Computed values

Within r²SCAN+rVV10, triclinic Pb6Y2HfSn2Te13 (No. 2) is found to have a ρ of 7.02 g/cm³, a formation energy with respect to competing phases of 39 meV atom⁻¹ and a cohesive energy (E_coh) of 3.79 eV per atom. triclinic Ag16MnAl7SiB7O32 (No. 1) was studied in r2SCAN, where its ρ equals 6.01 g/cm³, its formation energy with respect to competing phases equals 104 meV atom⁻¹ and its cohesive energy (E_coh) equals 5.16 eV per atom.